| crystal | space group | method | remark | effective mass of electrons [m_0] |
|---|---|---|---|---|
| K2Rb2SeSO6 | P3m1 | TASK | - | 2.74 |
| BaNb2O6 | P4/mmm | DFT (PBEsol) | doubtful | 0.38 |